Simulation summary

Calculations on substitutional arsenic on the tin site (AsSn) in SnC$_2$O$_4$ (C2/c, no. 15) (1 of 6 replaced) with DSH yield a calculated largest energy gap near the Fermi level of 2.607 eV, a calculated E$_{gap}$ (HOMO-LUMO) of 1.144 eV, a M$_{tot}$ per cell of 1 μB and a maximum local spin moment of 0.065 μB.
Calculations on Ga$_2$Al$_6$As$_5$Sb$_3$ (Cm, no. 8) with HSEsol yield a calculated largest energy gap near the Fermi level of 1.188 eV and a calculated E$_{gap}$ (HOMO-LUMO) of 1.188 eV.
With HSE06 hybrid DFT, we obtain for Sc substituting for Zr (site 2 of 2) in Sr2Zr3O8 (C2/m) (1 in 6) a calculated largest energy gap near the Fermi level of 4.786 eV, a M$_{tot}$ per cell of 1 μB and a maximum local spin moment of 0.212 μB.
With MS2, we obtain for zinc-blende ZnS a calculated largest energy gap near the Fermi level of 2.513 eV and a calculated E$_{gap}$ (HOMO-LUMO) of 2.513 eV. Measurements on it find a band gap of 3.8 eV (zincblende, direct).
Calculations on a neutral Si vacancy (next to 4 Si) in a sheet of Si2Se (24-atom cell) with DFT-LDA yield a calculated largest energy gap near the Fermi level of 0.419 eV and a calculated E$_{gap}$ (HOMO-LUMO) of 0.419 eV.
Calculations on a neutral Sn vacancy in HfSnTe4 (Cmc21) (36-atom cell) with optB88-vdW yield a calculated largest energy gap near the Fermi level of 0.262 eV and a calculated E$_{gap}$ (HOMO-LUMO) of 0.000 eV.
Calculations on Al$_8$PAs$_5$Sb$_2$ (Pm, no. 6) with HSE06 hybrid DFT yield a calculated largest energy gap near the Fermi level of 1.460 eV and a calculated E$_{gap}$ (HOMO-LUMO) of 1.460 eV.
With HSE06 hybrid DFT, we obtain for rubidium potassium platinum telluride (RbKPtTe$_2$) (Imm2, no. 44) a calculated largest energy gap near the Fermi level of 1.626 eV and a calculated E$_{gap}$ (HOMO-LUMO) of 1.626 eV.
With AM05, we obtain for strontium lutetium oxide (SrLu$_2$O$_4$) (I4$_1$/amd, no. 141) a calculated largest energy gap near the Fermi level of 3.265 eV and a calculated E$_{gap}$ (HOMO-LUMO) of 3.265 eV.
With DSH, we obtain for H$_2$VSeO$_5$ (P-1, no. 2) (remark: doubtful) a calculated largest energy gap near the Fermi level of 5.206 eV.
Calculations on Ag substituting for Au in LiAuC2 (P-6m2) (1 in 12) with r²SCAN-L yield a calculated largest energy gap near the Fermi level of 1.528 eV and a calculated E$_{gap}$ (HOMO-LUMO) of 1.528 eV.
Calculations on a neutral vacant oxygen site (VO) (site 3 of 8) in Mg$_3$Al$_2$GeO$_8$ (Cm, no. 8) (periodic cell with 28 atoms) with GW (G₀W₀@r²SCAN) yield a calculated largest energy gap near the Fermi level of 4.995 eV and a calculated E$_{gap}$ (HOMO-LUMO) of 4.995 eV.
Calculations on ordered Ga$_{0.4}$Al$_{0.6}$P (C2, no. 5) with mBJ yield a calculated largest energy gap near the Fermi level of 2.429 eV and a calculated E$_{gap}$ (HOMO-LUMO) of 2.429 eV.
With HSE06 hybrid DFT, we obtain for a neutral Al vacancy (site 3 of 4) in ScGaAl4N6 (P3m1) (36-atom cell) a calculated largest energy gap near the Fermi level of 1.463 eV, a calculated E$_{gap}$ (HOMO-LUMO) of 1.216 eV, a M$_{tot}$ per cell of 3 μB and a maximum local spin moment of 0.598 μB.
Calculations on Cd$_4$SSe$_2$Te (Pma2, no. 28) with HISS yield a calculated largest energy gap near the Fermi level of 1.633 eV and a calculated E$_{gap}$ (HOMO-LUMO) of 1.633 eV.
Calculations on strontium thallium tin chloride (SrTl$_2$SnCl$_6$) (R3, no. 146) with SCAN+rVV10 yield a calculated largest energy gap near the Fermi level of 3.744 eV and a calculated E$_{gap}$ (HOMO-LUMO) of 3.744 eV.